| crystal | symmetry | case | theory | remark | result |
|---|---|---|---|---|---|
| BN | F-43m | Mg on B's site next to Mg on B's site, charge -1, spin 1/2, about C2v symmetry, nucleus: B with 4 N at 1.51 to 1.58 Å, 2.95 Å from the atom with the most spin, mean of 4 alike | r2SCAN on HSE06 geometries | - | quadrupole coupling eQVzz/h of ¹¹B -0.49 MHz; net spin on the atom (in its Voronoi cell) -0.004 electrons |
| monoclinic ZrO2 | P2_1/c | carbon–niobium complex (C(O)–Nb(Zr)), charge -2, spin 1/2, on the O site with 4 Zr at a mean 2.21 Å, about C1 symmetry, nucleus: Zr with 6 O at 2.08 to 2.30 Å and 1 C at 2.15 Å, 3.3 Å from the atom with the most spin | r2SCAN on HSE06 geometries | - | net spin on the atom (in its Voronoi cell) 0.000 electrons |
| bare rutile TiO2(110) | - | ordered monolayer of the carboxylic acid C12H24O2 (R-COOH → RCOO* + H*, R = undecyl, H* on a surface anion) | optB88-vdW on rev-vdW-DF2 geometries | not checked against measurements; sensitive to the slab's thickness; a small difference, which magnifies errors | reaction energy per added molecule (on going from 2.61 to 3.49 per nm², negative if favourable) -2.7 eV |
| hydroxylated wurtzite ZnO(0001) with a bridging OH density of 5.6 × 10¹⁴ cm⁻² | - | C atom (in C4H13N2OSn; bonded to 3 H and N; one of 4 alike) of the adsorbed product of the step O-Sn(NMe2)3* + H2O → O-Sn(NMe2)2(OH)* + HNMe2 (earlier: Sn(NMe2)4 binds at O-H and loses NMe2 as HNMe2), θ = 0.92 nm⁻² | r2SCAN on r2SCAN+rVV10 geometries | the slab has an unscreened polarization field; the product may have lower forms | Bader charge of C (ground state) 0.41 e; Bader charge of C (with the core hole, counting its charge) -0.75 e; adsorbate's gain of Bader electrons with the core hole (which overstates the charge transfer) 0.19; range of the initial-state C 1s shifts over the like atoms (highest less lowest) 0.33 eV |
| amorphous GaZnO_x (Ga/Zn = 5/1) | - | O atom (bonded to 3 Ga; 2.80 Å from the defect) at an O vacancy holding one H (charge -1; as H on metal; the missing O was bonded to 3 Ga; nearest metals Ga at 1.8 Å, Ga at 1.8 Å, Ga at 2.5 Å, Ga at 3.4 Å and Ga at 3.7 Å) | DFT-r2SCAN | not checked against measurements; a learned potential made the glass; metals trap two of the electrons; without the cell's charged background, about 0.2 eV higher per unit of positive charge; with the core hole its sign may differ | initial-state O 1s binding-energy shift (relative to its element's mean in the defect-free film) -0.13 eV; initial-state O 1s binding-energy shift (relative to the same atom without the defect) -0.11 eV |
| Pd interstitial in hydrogenated amorphous silicon carbonitride (a-SiCN:H, 39 at.% H) | - | charge state q = +2, lowest-energy site per supercell, averaged over supercells | DFT-r2SCAN | the glass is a bond-switching model | Bader charge of Pd 0.24 e; net spin moment 0.0 μB |
| 3C-SiC | - | indium substituting for carbon, defect conc. 1E20/cm3, q = +1, 2 unpaired e⁻, excl. free-carrier scattering | PBEsol (partly with r2SCAN force constants) + T-matrix and Boltzmann transport | the same calculation in r2SCAN missed its lab check on dopants that give free carriers; leaves out scattering by the defect's spin or reorientation; may not be converged in the phonon mesh; rough, as its electronic state depends on the k-points | lattice thermal conductivity at 300 K (with only the defect's mass change) 182 W/(m K) |
| α-Al2O3(0001) (hydroxylated, bridging OH: 15.3 nm⁻²) | - | band of the bend of OH bonded to two Al (the higher in wavenumber of 2 such; one mode per cell) at the reacting site after the step O-H* + RuCp2 → O-Ru(C5H5)* + CpH, cell area 1.4 nm² | DFT-PBEsol | not checked against measurements; the product may have lower forms; less sure, as it couples to atoms that were held; rough, from few k-points | infrared intensity (per cell, summed over both in-plane directions) 240 km/mol |